Task: estimate the r²SCAN result for the (0001) surface plane of CaMg₃Al₈ (P3m1) (remark: on the Mg side of (0001), O next to Mg, H to Al).
Answer: r²SCAN barrier height Eb for dissociative chemisorption of gaseous H₂O 0.03 eV, dissociation barrier of adsorbed H₂O (r2SCAN) 0.81 eV and TS energy for H₂O bond scission calculated with the r2SCAN meta-GGA 0.03 eV

Q: What does r²SCAN give for spinel MgRh₂O₄?
A: The E_f is -1.51 eV per atom.